First-principles data

[HSE06-D3(BJ)//r2SCAN+rVV10] amorphous SiO2 film surface with an areal OH density of 4.1/nm², MoO2Cl2 adsorbed on a full inhibitor layer of pinacolborane (bound by HBpin + H* → BC6H12O2* + H2; 2.8 per nm²), less one molecule per cell,, 1.45 nm² cell (remark: not checked against measurements; one patch of a glass that a learned potential made; the slab has a lower form): molecular E_ads, negative for exothermic adsorption = -0.77 eV
[HSE06-D3(BJ)//r2SCAN+rVV10] a-Si2N2O with NH2, OH and NH surface densities of 1.7, 3.4 and 3.4 nm⁻², (dimethylamino)trimethylsilane adsorbed, 1.18 nm² cell (remark: not checked against measurements; one patch of a glass that a learned potential made; the slab has a lower form): molecular E_ads, negative for exothermic adsorption = -0.86 eV
[optB88-vdW//r2SCAN+rVV10] (3 NH2 + 1 NH3) per 4 top Al atoms on AlN(0001), MoOCl4 adsorbed, 1.00 nm² cell (remark: not checked against measurements; an electron probably moves on adsorption; the adsorbed molecule is an ion; the polar slab has an unscreened field): molecular E_ads, negative for exothermic adsorption = -1.00 eV
[rev-vdW-DF2//r2SCAN+rVV10] clean Ru(0001) surface, (1-ethyl-1,4-cyclohexadiene)(ethylbenzene)ruthenium adsorbed on a full inhibitor layer of aniline (bound by aniline → C6H6N* + ½ H2; 1.9 per nm²), less one molecule per cell,, 1.57 nm² cell (remark: not checked against measurements): molecular E_ads, negative for exothermic adsorption = -2.49 eV
[rev-vdW-DF2//r2SCAN+rVV10] clean W(110) surface, MoCl5 adsorbed on a full inhibitor layer of 1-hexyne (bound by BuCCH → C6H9* + ½ H2; 5.4 per nm²), less one molecule per cell,, 1.48 nm² cell (remark: not checked against measurements; the adsorbed precursor is ionized, so this holds only at about one per cell): molecular E_ads, negative for exothermic adsorption = -1.00 eV
[optB88-vdW//r2SCAN+rVV10] clean Mo(110) surface, tetrakis(dimethylamido)hafnium adsorbed on a full inhibitor layer of ethanol (bound by EtOH → C2H5O* + ½ H2; 5.9 per nm²), 1.54 nm² cell (remark: not checked against measurements): molecular E_ads, negative for exothermic adsorption = -0.87 eV
[optB88-vdW//r2SCAN+rVV10] Ge(100)-(2×1):H with one H per dimer atom, GeH4 adsorbed, 1.28 nm² cell (remark: not checked against measurements): molecular E_ads, negative for exothermic adsorption = -0.27 eV
[optB88-vdW//r2SCAN+rVV10] bare TiN(100), (1-ethyl-1,4-cyclohexadiene)(ethylbenzene)ruthenium adsorbed on a full inhibitor layer of 3-hexyne (bound by hexyne → C6H9* + ½ H2; 2.8 per nm²), less one molecule per cell,, 1.78 nm² cell (remark: not checked against measurements): molecular E_ads, negative for exothermic adsorption = -1.22 eV